Simulation summary

compound & space group & system & functional & result \\
\hline
Hf$_{3}$B$_{4}$ & Immm, #71 & - & HSEsol & calculated E$_{gap}$ 0.00 eV \\
In$_{2}$B$_{2}$NAs$_{3}$ & Amm2, #38 & external pressure of 3 GPa & HSE & average volume per atom 16.8 A^3/atom \\